* CsScO2 (P2_1/c, No. 14): r2SCAN+rVV10 calculated density 4.02 g/cm³, E_coh per atom 5.58 eV/atom
* Ta4W3Sn (Im-3m, No. 229), (211) facet: r2SCAN+rVV10 electron work function 4.34 eV
* Rb3Sc(BO3)2 (Fd-3m, No. 227): r2SCAN modulus of rigidity (G) 27 GPa, Young's modulus of elasticity 70 GPa
* Hf6TaN8 (Fm-3m, No. 225): r2SCAN calculated density 12.58 g/cm³, formation energy ΔE_cp relative to the most competing phases 35 meV/atom, E_coh per atom 7.47 eV/atom, electronic DOS g(E_F) 0.24 per eV per atom
* Y2AgSi3 (P-6m2, No. 187), spin-orbit: if heavy: r2SCAN with the coupling to phonons γ (r2SCAN, with SOC correction if any) 9.51 mJ/(mol K²)
* chalcopyrite BeCN2: evGW0 from r2SCAN E_g^dir (evGW₀) 6.01 eV
* Ti2V3C5 (R-3m, No. 166), spin-orbit: if heavy: anisotropic Eliashberg theory in r2SCAN superconducting transition temperature from anisotropic Eliashberg theory in r2SCAN, including any correction for spin-orbit coupling 17.8 K
* BaMg2BiSb (Pnma): r2SCAN average volume per atom 32.6 Å³ per atom